DFT results

Compound & Symmetry & Theory & Remark & Bulk modulus [GPa] \\
\hline
MnCo3Fe6Ni6 & #107 & MEAM (force field) & - & 186 \\
SrAu2P & #119 & SevenNet-0 (machine-learned potential) & - & 66 \\
Sb4SiSe7S & #160 & PBEsol & - & 36 \\
Cu4MnSe4 & #121 & PET-OMat-S (machine-learned potential) & - & 62 \\
SrLaPd2As2 & P-3m1 & SevenNet-0 (machine-learned potential) & - & 70 \\
Co2AgAl3 & #123 & HSE06 & - & 140 \\
Ti4Rh4AsP3 & #215 & PET-OMAD-S (machine-learned potential) & - & 170 \\
Sc3Zn2Ga & #164 & PBEsol & - & 85 \\
Sr4Zn8SnGeSi6 & #121 & PET-OMAD-S (machine-learned potential) & - & 66 \\
Ni2Fe2CoPd2 & Pm & EAM (force field) & - & 157 \\
BaSrNi2Zn2Ge4 & #21 & r2SCAN & - & 69 \\
Co2CdSi & #65 & r2SCAN & - & 174 \\
LaCuAu2 & #63 & PBEsol & - & 90 \\
Pd4Pt5 & #139 & EAM (force field) & - & 270 \\
ordered Nb2W2.5Mo0.5 & #123 & SevenNet-l3i5 (machine-learned potential) & - & 245 \\
ZnCuO2 & #123 & vdW-DF3-opt2 & - & 188 \\
BaHBr2 & #10 & optPBE-vdW & - & 26 \\
RbYTl2I6 & #146 & PET-MAD-S 1.6 (machine-learned potential) & - & 11 \\
WIrRh & #11 & MACE-MPA-0 (machine-learned potential) & - & 368 \\
PbSnSSe & P21/m & PBEsol & - & 56 \\
V5MnRu4 & #123 & PBEsol & - & 274 \\
Mn4Pt2CuAg & #21 & HSE06 & not the ground state & 119 \\
CaIrAu & #74 & PBEsol & - & 137 \\
HgP2 & #96 & PBEsol & - & 67 \\
Mo3WPt8 & C2/m & EAM (force field) & - & 207 \\
PdRh3Ni4As2P2 & I4mm & r2SCAN & - & 206 \\
Ca2Pd2Bi & P4/mbm & PET-MAD-S 1.6 (machine-learned potential) & doubtful: it relaxed to a cell whose proportions differ from the given one's by over 8% & 59 \\
Ba2PbF6 & #71 & PET-MAD-S 1.6 (machine-learned potential) & - & 66 \\
Nb5Ru6Pt & #71 & PET-OMAD-S (machine-learned potential) & - & 248 \\
Ag10Cu3Au & Pm & PET-OMat-S (machine-learned potential) & - & 96 \\
Ir3Sn4 & #166 & PBEsol & - & 151 \\
LaRh4Sn6 & #121 & PET-OMat-S (machine-learned potential) & - & 105 \\